First-principles data

Crystal	Case	Theory	Remark	Result
the reaction CH2NCH2* → CH2NCH* + H* on Ir(111)	-	harmonic transition-state theory on RPBE//rev-vdW-DF2	-	log10 of the forward rate constant in s⁻¹ (200 °C) 10.2; log10 of the forward rate constant in s⁻¹ (300 °C) 10.7; log10 of the forward rate constant in s⁻¹ (400 °C) 11.1; log10 of the backward rate constant in s⁻¹ (300 °C, per site at unit coverages) 6.4
surface reaction SiI3N(C(CH3)(NCH3))(CH3)(ads) → Me-amd(ads) + SiI3(ads) on NiSi2(111) (Si termination)	Me-amd: N,N'-dimethylacetamidinate	harmonic transition-state theory on RPBE//rev-vdW-DF2	a lower, chelated state may have been missed; only an estimate, as no saddle converged; the reactant is unbound in this method, so this means little	log10 of the forward rate constant in s⁻¹ (200 °C) 13.0; log10 of the forward rate constant in s⁻¹ (300 °C) 13.1; log10 of the forward rate constant in s⁻¹ (400 °C) 13.1
the reaction H2O2* → 2 OH* on Ni(111)	-	harmonic transition-state theory on rev-vdW-DF2	this method missed its lab check on barriers; the saddle is mainly another motion than the bond's breaking	log10 of the forward rate constant in s⁻¹ (200 °C) 12.5; log10 of the forward rate constant in s⁻¹ (300 °C) 12.6; log10 of the forward rate constant in s⁻¹ (400 °C) 12.7; log10 of the backward rate constant in s⁻¹ (300 °C, per site at unit coverages) -17.6; log10 of the reaction probability per collision from the gas (300 °C) 0.0
reaction Ru(CH2CHCHCH2)(PhEt)* → Ru(CH2CHCHCH2)* + PhEt* on Ru(0001)	PhEt: ethylbenzene	harmonic transition-state theory on RPBE//rev-vdW-DF2	-	log10 of the forward rate constant in s⁻¹ (200 °C) 12.2; log10 of the forward rate constant in s⁻¹ (300 °C) 12.4; log10 of the forward rate constant in s⁻¹ (400 °C) 12.5; log10 of the backward rate constant in s⁻¹ (300 °C, per site at unit coverages) 2.2; log10 of the reaction probability per collision from the gas (300 °C) -2.1